Simulation summary

vdW-DF-C09 predicts that TaMo2ReS8 in Pmm2 has a hole eff. mass (directional harmonic avg.) of 0.745 m_0. PBE predicts that beta-quartz O2Si (biaxial ε_∥ = -2%, (0001) plane) (remark: doubtful) has a hole eff. mass (directional harmonic avg.) of 2.232 m_0.